Simulation summary

At the DFT-PBEsol level, FeSbO4 [I41md] shows a largest spin moment on one atom of 3.672 μB.